Computed values

Compound & System & Method & Remark & Result \\
\hline
freestanding (001)-oriented HfO$_{2}$ thin film 5 cation layers thick, cut from the ferroelectric orthorhombic Pca2_1 phase & bulk P ∥ c, clean slab, +/− faces set by P as cut & r²SCAN+rVV10 & not checked against measurements; the film left that phase as it relaxed, and what it became depends on the search & d_1,2 (cation layers numbered from the P+ surface) 2.650 Å; d_2,3 (cation layers numbered from the P+ surface) 2.649 Å; d_3,4 (cation layers numbered from the P+ surface) 2.626 Å; d_4,5 (cation layers numbered from the P+ surface) 2.732 Å \\
isolated slab with 3 metal-atom layers built from bulk P21/c ZrO$_{2}$ in the (101) orientation & bare surfaces & r²SCAN+rVV10 & not checked against measurements; it may have no barrier to the lower form; only metastable & interlayer separation Δz between cation planes 1 and 2 (plane 1 at the surface, two-face average) 1.573 Å \\
antipolar Pbca Hf$_{0.5}$Zr$_{0.5}$O$_{2}$ (211) slab in vacuum (5 cation layers) & indices based on a 10.0 × 5.2 × 5.1 Å unit cell, layered Hf/Zr ordering, bare surfaces & r²SCAN+rVV10 & not checked against measurements & interplanar spacing of cation planes 1 and 2, indexed from the surface with the higher vacuum energy level 2.954 Å; interplanar spacing of cation planes 2 and 3, indexed from the surface with the higher vacuum energy level 2.949 Å; interplanar spacing of cation planes 3 and 4, indexed from the surface with the higher vacuum energy level 2.949 Å; interplanar spacing of cation planes 4 and 5, indexed from the surface with the higher vacuum energy level 2.955 Å \\
isolated slab of 6 cation layers cut parallel to the (001) plane of β-Ga$_{2}$O$_{3}$ (space group C2/m) & 12.2 × 3.0 × 5.8 Å cell setting, 2×1 lateral supercell, uptake of 2 H$_{2}$O per 37 Å² of each surface & r²SCAN+rVV10 & not checked against measurements & interlayer separation Δz between cation planes 1 and 2 (plane 1 at the surface, two-face average) 2.710 Å; interlayer separation Δz between cation planes 2 and 3 (plane 1 at the surface, two-face average) 2.930 Å; interlayer separation Δz between cation planes 3 and 4 (plane 1 at the surface, two-face average) 2.712 Å \\